With r2SCAN+SOC, we obtain for BaPd2SnSb [P4/nmm] a N(E) within ~0.4 eV of E_F of 0.508 states/eV per atom.